Calculated properties

With DD-r2SCAN, we obtain for Sn on Zn's site next to interstitial H in wurtzite ZnO in P63mc (in its lowest form at each charge) (remark: not checked against measurements) a relaxation volume (charge +1, Fermi level at the valence band top) of 14.2 Å³, a relaxation volume (charge +1, Fermi level at the conduction band bottom) of 16.7 Å³, a slope of the formation energy with tensile biaxial strain in the (001) plane (charge +1, Fermi level at the valence band top) of -179 meV/%, a slope of the formation energy with tensile strain under uniaxial stress along [100] (charge +1, Fermi level at the valence band top, minimum over orientations) of -66 meV/% and a slope of the formation energy with tensile strain under uniaxial stress along [100] (charge +1, Fermi level at the valence band top, maximum over orientations) of -16 meV/%.

Calculations on the (Nᵢ + Va_Mo) complex in Mo₃Al₈ in C2/m, monoclinic (vacant Mo 4i position, β = 101°) with r2SCAN yield a relaxation volume (220-site supercell) of 0.9 Å³, a distance from the defect atom to the nearest Al atom of 1.90 Å and a distance from the N defect atom to the center of the vacant site of 1.74 Å.

Calculations on the (Si_In + Va_In) complex in CuAu-I ordered In₀.₅Ga₀.₅As in P4̄m2, tetragonal (ordered alloy, ground-state structure in each charge state) with DD-r2SCAN (remark: not checked against measurements) yield a relaxation volume (charge -2, Fermi level at the valence band top) of -40.0 Å³, a relaxation volume (charge -2, Fermi level at the conduction band bottom) of -71.9 Å³, a slope of the formation energy with tensile biaxial strain in the (001) plane (charge -2, Fermi level at the valence band top) of 231 meV/%, a slope of the formation energy with tensile strain under uniaxial stress along [100] of the tetragonal cell (charge -2, Fermi level at the valence band top, minimum over orientations) of 106 meV/% and a slope of the formation energy with tensile strain under uniaxial stress along [100] of the tetragonal cell (charge -2, Fermi level at the valence band top, maximum over orientations) of 121 meV/%.

With HSE06, we obtain for the (Hf_Al + Hᵢ) complex in corundum (Al₂O₃) (most stable geometry for each charge state) (remark: not checked against measurements) a relaxation volume (charge -1, Fermi level at the valence band top) of 15.1 Å³ and a relaxation volume (charge -1, Fermi level at the conduction band bottom) of 6.9 Å³.